[optB88-vdW//r²SCAN+rVV10] amorphous Al2O3 with 7.2 OH per 100 Å² of surface, reaction O-H* + SiHCl3 → O-SiCl3* + H2, simulation cell cross-section 1.11 nm² (remark: not checked against measurements; one patch of a glass that a learned potential made; other bonds change too; the slab has a lower form): reaction energy from the separated reactants to the adsorbed products = -1.44 eV, reaction energy to the fully separated products, referenced to the separated reactants = -1.40 eV, E_des of the gaseous product = 0.04 eV
[HSE06-D3(BJ)//r²SCAN+rVV10] MgF2(110) surface, reaction Mg* + F* + Si(CH3)3(OCH3)(g) → Mg(OCH3)* + SiF(CH3)3(g) at a top Mg atom (originally bonded to 5 F), 1.58 nm^2 surface supercell (remark: not checked against measurements): reaction energy of the ligand's uptake = 0.08 eV
[r²SCAN with HSE06 band edges] MgO (Fm-3m), interstitial Au (remark: a lower state may be missing; a charge may not be stable; such peaks were too low in GaN): photoluminescence peak energy for radiative recombination of a valence-band hole with the defect in charge state 0 = 3.59 eV
[r²SCAN] amorphous 1:4:1 indium-gallium-zinc oxide, Zn atom (neighbours O at 1.98, 2.02, 2.07, 2.09 and 2.26 Å; nearest metal Zn at 2.87 Å; 4.93 Å from the defect) at an O vacancy (charge +1; the missing O was bonded to 1 In and 2 Ga; nearest metals In at 1.4 Å, Ga at 1.8 Å, Ga at 3.2 Å, Ga at 3.3 Å and Ga at 3.4 Å) (remark: a learned potential made the glass; this form is never the stable one in HSE06): s-projected atomic spin population (PAW sphere) = 0.003 electrons, np↑ − np↓ within the atomic PAW sphere = 0.003 electrons, d-orbital spin population in the atom's PAW sphere = 0.002 electrons
[HSE06//r²SCAN+rVV10] rearranged configuration of a-Si3N4 with surface NH2 and NH after Br-for-NH2 substitution at 1.7 nm⁻², 1.16 nm^2 surface supercell (remark: one patch of a glass that a learned potential made): VBM of the upper half of the slab vs. vacuum = -6.29 eV, CBM of the slab's upper half vs. vacuum = -1.14 eV
[HSE06-D3//r²SCAN+rVV10] MeOH adsorbed on fluorinated monoclinic ZrO2(-111), with 18.0 F per nm², adsorbed as the whole molecule, 0.75 per square nanometre (remark: not checked against measurements; the surface is metastable, as it has a lower form; a bond of the surface opens): adsorption energy (negative if bound) = -1.28 eV
[r²SCAN] oxygen-deficient tetragonal ZrO2 (P42/nmc), 3.12% of O sites vacant with no charge compensation, coherent with the polar phase's (001) plane at 0% biaxial strain, in its own energetically preferred orientation, Zr32O62 simulation cell (remark: the same calculation in r2SCAN+rVV10 missed its lab check): mean static relative permittivity at constant strain = 57.8, out-of-plane static permittivity at fixed strain, fourfold axis in plane = 78.2, minimum principal value of the static relative permittivity tensor at fixed strain = 18.1, intermediate principal clamped static permittivity ε^S = 75.3, largest principal low-frequency dielectric constant, clamped (fixed strain) = 80.0
[LAK on r²SCAN geometries] amorphous 2:2:1 indium-gallium-zinc oxide, O atom (bonded to 2 In and 1 Ga at 1.86 to 2.19 Å), non-defective cell, melt-quench realization 8 (remark: such values missed their lab check; a learned potential made the glass; the sign means little, as η is near 1): NQCC C_Q for ¹⁷O = -3.83 MHz
[optB88-vdW//rev-vdW-DF2] breakdown of Al(CH2CHCH2)(CH3) already adsorbed on Al/Ir-terminated IrAl(110) into Al(CH2CHCH2)* and CH3* (remark: the same calculation in rev-vdW-DF2 missed its lab check; the saddle has no imaginary mode on a rigid slab): ETS − EIS, with the adsorbed reactant as initial state = 0.93 eV
[r²SCAN+rVV10] 1T-TiS2 monolayer, free-standing, with adjacent upper-face and lower-face S vacancies at minimum separation and one Pd atom, at the relaxed adatom position (remark: this method missed its lab check): distance from the sheet's mid-plane = 1.19 angstrom
[r²SCAN on HSE06 geometries] bixbyite indium oxide (Ia-3, No. 206), Co_{In} defect, charge 0, spin 2, on the In site with 6 O at a mean 2.18 Å, about S6 symmetry, nucleus: Co with 6 O at 2.06 to 2.08 Å, part of the defect and with the most spin (remark: transition-metal guests' couplings missed their lab check; the orbital term is left out, and may be large; in a test radical the isotropic part was over 25% off the all-electron value): one-third of the trace of the ⁵⁹Co hyperfine tensor = -146 MHz, axial part (A∥ − A_iso)/2 of the ⁵⁹Co hyperfine coupling = -38.7 MHz
[HSE06 on r²SCAN geometries] amorphous InGaZnO4, O atom (bonded to 2 In, 1 Ga and 1 Zn; 2.78 Å from the defect) at an O vacancy holding one H (charge +1; as H on metal; the missing O was bonded to 3 In and 1 Zn; nearest metals Zn at 1.8 Å, In at 2.2 Å, In at 2.3 Å, In at 2.5 Å and Zn at 3.0 Å) (remark: such values missed their lab check; a learned potential made the glass): NQCC C_Q for ¹⁷O = 1.98 MHz
[rev-vdW-DF2] the reaction Ru(C6H6)(chd)* + O* → Ru(cyclo[CH2CHCHCHCHCH])(C6H6)* + OH* on Ru(0001), chd: 1,3-cyclohexadiene: r(C···H) of the scissile bond in the transition structure = 1.64 angstrom, dTS(H-O), forming bond = 1.07 angstrom, magnitude of the TS imaginary frequency with the slab atoms held fixed = 373 cm^-1, Bader charge on the adsorbate in the transition state (net) = -0.42 e, ΔZPE‡ (forward) = -0.13 eV
[RPBE//rev-vdW-DF2] splitting of BH2OC(CH3)(CHC(CH3)(O))* on Mo(321) into co-product adsorbates acetylacetonate (acac*) and BH2*, acac: acetylacetonate (remark: not checked against measurements): ΔEr (each adsorbed species calculated separately) = -0.72 eV
[rev-vdW-DF2] the reaction CoH(PF3)3* → CoH(PF3)2* + PF3* on Co/Si-terminated CoSi(100) (remark: this method puts whole depositions too far uphill): ΔEr (each adsorbed species calculated separately) = -1.31 eV
[ωB97X-D3(BJ)] gaseous MnO2, name: manganese dioxide: harmonic vibrational wavenumber (mode 1 of 3, in increasing order) = 275 cm^-1, harmonic vibrational wavenumber (mode 2 of 3, in increasing order) = 970 cm^-1, harmonic vibrational wavenumber (mode 3 of 3, in increasing order) = 1049 cm^-1
[r²SCAN] amorphous Ga-Zn oxide (Ga:Zn = 1:1), Zn atom (bonded to 4 O; 2.62 Å from the defect) at interstitial H (charge -1; as H on metal; nearest metals Zn at 1.6 Å, Ga at 2.6 Å, Zn at 2.6 Å, Zn at 3.0 Å and Ga at 3.1 Å) (remark: not checked against measurements; a learned potential made the glass; usually not the lowest form at this charge; without the cell's charged background, about 0.2 eV higher per unit of positive charge; with the core hole its sign may differ): Zn 1s XPS binding energy shift (initial-state approximation) referenced to the mean of all Zn sites in the defect-free film = 0.08 eV, initial-state ΔBE(Zn 1s) vs. the same atom without the defect = -0.03 eV
[r²SCAN] cadmium telluride (F-43m, No. 216), Li_Cd at the (111) CTB, ortho-twin, in the -1 charge state: lithium Bader net charge at the nearest site to the fault plane = 0.88 e, dNN(Li), site closest to fault plane = 2.754 angstrom, lithium Bader net charge away from the fault (bulk-like site) = 0.88 e, shortest bond length of Li in the bulk-like region away from the fault = 2.75 angstrom
[transition-state theory on CCSD(T)//PBE0-D3(BJ) with Lindemann falloff] gas-phase reaction CH3NCHC(CH2)OH → CH2CCHNCH2 + H2O (remark: the same calculation in ωB97M-V missed its lab check on main-group rates): lg(k/s⁻¹) at 300 °C in 100 Pa of N2 = -19.3
[RPBE ΔSCF on r²SCAN+rVV10 geometries] bare W(110), O atom (bonded to H and C, and to W of the surface) of intact adsorbed EtOH, coverage 0.88 per nm² (remark: not checked against measurements): core-level O 1s binding-energy shift (relative to O bonded to H and C in gaseous EtOH, after adding the adsorbate-free surface's work function) = -0.52 eV
[ωB97M-V/C-PCM//B3LYP-D4] aqueous cleavage of the Si-O bond of Si(CH3)3-OSi(OH)3 (a cluster model of a silylated oxide or low-k film) by water, 3 additional explicit water molecules, pure water, direct pathway without an adduct (remark: this method missed its lab check): largest free energy barrier at 25 °C measured from the reactants or any preceding minimum = 157.7 kJ/mol, log10 of the per-bond transition state theory rate in s⁻¹ at 25 °C in pure H2O = -14.8
[B2GP-PLYP-D3(BJ)//ωB97X-D3(BJ)] gaseous WO2Cl2, name: dichlorodioxotungsten (remark: not checked against measurements; spin-contaminated): ionisation energy (vertical) = 12.15 eV
[GGA-PBEsol] C36 NbZn2, r2SCAN-optimized geometry: ρλ along the a axis at constant λ = 32.9 ×10⁻¹⁶ Ω m², resistivity–mean free path product for transport along c, constant-λ approximation = 32.5 ×10⁻¹⁶ Ω m², resistivity × mean free path (constant MFP, based on direction-averaged conductivity) = 32.8 ×10⁻¹⁶ Ω m²
[HSE06 ΔSCF on r²SCAN+rVV10 geometries] pristine p(2×2)-reconstructed Si(100) with buckled dimers, C atom (bonded to 3 H and C) of intact adsorbed HNEtMe, coverage 0.85 × 10¹⁴ cm⁻² (remark: not checked against measurements): core-level C 1s binding-energy shift (relative to C bonded to 3 H and C in gaseous HNEtMe) = 0.01 eV